InBr (P4/nmm, No. 129) by r2SCAN meta-GGA -> DOS effective mass of electrons mde 0.63 m0, effective electron mass mn* in the direction of lowest mass 0.21 m0, m*e along the heaviest axis 0.30 m0, energy separation to the next conduction band at the CBM 0.11 eV, density of states effective mass of holes mdh 0.56 m0, lowest hole effective mass in any crystal direction 0.27 m0
InOI (Pca2_1, No. 29) by r2SCAN meta-GGA -> DOS effective mass of electrons mde 0.28 m0, effective electron mass mn* in the direction of lowest mass 0.27 m0, m*e along the heaviest axis 0.33 m0, energy separation to the next conduction band at the CBM 1.99 eV, density of states effective mass of holes mdh 1.86 m0, lowest hole effective mass in any crystal direction 0.74 m0
CsAgCl2 (P4/nmm) by r2SCAN meta-GGA -> DOS effective mass of electrons mde 0.38 m0, effective electron mass mn* in the direction of lowest mass 0.36 m0, m*e along the heaviest axis 0.44 m0, energy separation to the next conduction band at the CBM 0.90 eV, density of states effective mass of holes mdh 5.85 m0, lowest hole effective mass in any crystal direction 1.11 m0
SbOI (P4/nmm, No. 129) by r2SCAN+D4 -> DOS effective mass of electrons mde 0.82 m0, minimum energy separation to the next conduction band for states near the CBM 0.55 eV, effective electron mass mn* in the direction of lowest mass 0.20 m0, m*e along the heaviest axis 47.23 m0, energy separation to the next conduction band at the CBM 0.81 eV, density of states effective mass of holes mdh 5.71 m0
rhombohedral Ba2BiSbO6 by r2SCAN meta-GGA -> DOS effective mass of electrons mde 0.77 m0, effective electron mass mn* in the direction of lowest mass 0.36 m0, m*e along the heaviest axis 0.38 m0, energy separation to the next conduction band at the CBM 2.53 eV, density of states effective mass of holes mdh 3.01 m0, lowest hole effective mass in any crystal direction 0.80 m0
CuFeS2 (I-42d, No. 122) by r2SCAN meta-GGA -> DOS effective mass of electrons mde 1.83 m0, effective electron mass mn* in the direction of lowest mass 1.30 m0, m*e along the heaviest axis 1.82 m0, energy separation to the next conduction band at the CBM 0.27 eV, density of states effective mass of holes mdh 1.89 m0, lowest hole effective mass in any crystal direction 0.82 m0
NbW2HSe6 (Cm, No. 8) by r2SCAN meta-GGA -> DOS effective mass of electrons mde 1.27 m0, effective electron mass mn* in the direction of lowest mass 0.56 m0, m*e along the heaviest axis 0.82 m0, energy separation to the next conduction band at the CBM 0.11 eV, density of states effective mass of holes mdh 0.81 m0, lowest hole effective mass in any crystal direction 0.70 m0
LiMn2CuAs2 (Ibam) by r2SCAN meta-GGA -> DOS effective mass of electrons mde 1.89 m0, effective electron mass mn* in the direction of lowest mass 0.80 m0, m*e along the heaviest axis 1.99 m0, energy separation to the next conduction band at the CBM 0.02 eV, density of states effective mass of holes mdh 2.05 m0, lowest hole effective mass in any crystal direction 0.72 m0